DFT results

r2SCAN+rVV10 run on beta-Al2Te3 finished: magnetic moment = 0.00 μB/atom
DFT (r2SCAN) run on NaTlF4 in #186 finished: magnetic moment = 0.00 μB/atom
r2SCAN+rVV10 run on PrSiC6 in #191 (remark: 4f moments left out) finished: magnetic moment = 0.00 μB/atom
hybrid DFT (HSE06) run on MgZnPtO4 in #74 finished: magnetic moment = 0.00 μB/atom
DFT (r2SCAN) run on NbCr4N in #129 finished: magnetic moment = 0.00 μB/atom
DFT (r2SCAN) run on Sr2Ca7N6 in #8 finished: magnetic moment = 0.00 μB/atom
r2SCAN+U run on SrLa15Ni8O32 in #8 (remark: the magnetic order is undecided) finished: magnetic moment = 0.12 μB/atom
DFT (r2SCAN) run on Ce6Pd16Al7 in #225 (remark: the magnetic order is undecided) finished: magnetic moment = 0.00 μB/atom
r2SCAN+rVV10 run on Bi2ZnCl4 in #167 finished: magnetic moment = 0.00 μB/atom
r2SCAN+U run on MgMn3Mo4O16 in #12 finished: magnetic moment = 0.00 μB/atom
HSE06+D3 run on CaIn2Te2Se2 in #166 finished: magnetic moment = 0.00 μB/atom
DFT (r2SCAN) run on Sc17Ti4Ta4C21 in #2 (remark: the magnetic order is undecided) finished: magnetic moment = 0.06 μB/atom
DFT (r2SCAN) run on CsSc4FePtTe2 in P4/mmm (remark: the magnetic order is undecided) finished: magnetic moment = 0.09 μB/atom
BEEF-vdW run on La2Zr2O7 pyrochlore finished: magnetic moment = 0.00 μB/atom
DFT (r2SCAN) run on Pd5RuTe4 in C2 finished: magnetic moment = 0.00 μB/atom
HSEsol run on Tl2Ag7Zn16Al7Te32 in Cm finished: magnetic moment = 0.00 μB/atom
r2SCAN+rVV10 run on rocksalt HoTe (remark: 4f moments left out) finished: magnetic moment = 0.00 μB/atom
DFT (r2SCAN) run on CsZnAmSe2S in Cmcm (remark: the magnetic order is undecided) finished: magnetic moment = 1.00 μB/atom
DFT (r2SCAN) run on CuAu in #12 finished: magnetic moment = 0.00 μB/atom
DFT (r2SCAN) run on LuBiMg2O6 in #2 finished: magnetic moment = 0.00 μB/atom
DFT (r2SCAN) run on PtAg in P-6m2 finished: magnetic moment = 0.00 μB/atom
HSEsol run on Ba24In15AsP32 in P1 finished: magnetic moment = 0.00 μB/atom
hybrid DFT (HSE06) run on CsBSe2 in #167 finished: magnetic moment = 0.00 μB/atom
r2SCAN+rVV10 run on Pb5Ti4O13 in #59 finished: magnetic moment = 0.00 μB/atom